First-principles data

Formula	Symmetry	Case	Functional	Theoretical band gap [eV]	lab value
Rb2CuAuO4	Amm2, No. 38	-	HSE	2.4	-
Ba3Ti2S7	I4/mmm	on the lattice of Ba3Hf2S7	vdW-DF-cx	0.0	-
CoCuAl2	Fm-3m	on the lattice of IrCuAl2	PBEsol+SOC	0.0	-
Ac2AsH2Br	P-3m1, No. 164	-	HSE	2.2	-
1T-PtS2	P-3m1	at 6 GPa	SCAN+rVV10	0.0	PtS2 (P-3m1) at ambient pressure: band gap 0.95 eV
LiBiSSe	R3m, No. 160	-	HSE	1.8	-
Ba2SH2	P-3m1	at 4.5 GPa	HSE	3.0	-
BaMg6Al2	P4/mmm	-	revTPSS	0.0	-
TiPdGe	P-62m, No. 189	-	SOGGA	0.0	-
NaCuC2	P4/mmm	-1% biaxial strain in the (110) plane	LDA	1.0	-
Zn3Ga2Se6	R3, No. 146	+2% uniaxial strain along [0001]	GLLB-SC	2.2	-
RhP2	P21/c, No. 14	on the lattice of AgP2	HSE	0.0	-